Computed values

triclinic ScSiO2(PO4) in P1; HSE06 hybrid DFT; theoretical bandgap: 7.0 eV
hexagonal TlAgCdSe2 in P6_3mc; r²SCAN+rVV10; theoretical bandgap: 0.6 eV
tetragonal BaMn2N2 in I4/mmm; HSE06 hybrid DFT; theoretical bandgap: 1.3 eV
triclinic Cu6W5S10I6 in P1; HSE06 hybrid DFT; theoretical bandgap: 1.6 eV
cubic Cs2NaCoCl6 in Fm-3m; HSE06 hybrid DFT; theoretical bandgap: 3.0 eV
orthorhombic Sb(NH2)S in Immm; HSE06+D3; theoretical bandgap: 0.7 eV
hexagonal NaBaBi in P6_3/mmc; HSE06 hybrid DFT; theoretical bandgap: 0.0 eV
K3Be2F7 in P-421m, no spin; r²SCAN+rVV10; theoretical bandgap: 7.1 eV